Calculated properties

| formula | space group | case | theory | remark | result |
|---|---|---|---|---|---|
| tetragonal intermetallic Fe$_{5}$CoNi$_{4}$ | #123 | (110) face, 5.2 Å thick layer | HSE06 | - | density of states within about 0.2 eV of the Fermi level 0.231 states/eV per atom; largest spin moment on one atom 3.422 μB |
| MgLaPdAg | R3m | (11-20) surface, 4.6 Å film | r2SCAN | - | density of states within about 0.2 eV of the Fermi level 0.453 states/eV per atom |
| rhombohedral intermetallic SrIrZnSn | #160 | (11$\bar{2}$0) face, 6.6 Å thick layer | HSE06 | - | density of states within about 0.2 eV of the Fermi level 0.351 states/eV per atom |
| tetragonal LaRuGe (lanthanum ruthenium germanide) | #129 | (100) face, 12.9 Å thick layer | r2SCAN | - | density of states within about 0.2 eV of the Fermi level 0.678 states/eV per atom |
| cubic intermetallic La$_{2}$IrPd | #225 | (110) face, 10.1 Å thick layer | PBEsol | doubtful | density of states within about 0.2 eV of the Fermi level 0.602 states/eV per atom |
| CaZrIr2 | P4/mmm | (110) surface, 9.1 Å film | HSE03 | doubtful | density of states within about 0.2 eV of the Fermi level 0.645 states/eV per atom |
| LaSb | P4/mmm | (110) surface, 14.6 Å film | r2SCAN | doubtful | density of states within about 0.2 eV of the Fermi level 0.396 states/eV per atom |
| rhombohedral Mo$_{2}$GaC (molybdenum gallium carbide) | #160 | - | r2SCAN+D3(BJ)+SOC | - | density of states within about 0.2 eV of the Fermi level 0.486 states/eV per atom; mean Fermi velocity 4.749 10⁵ m/s |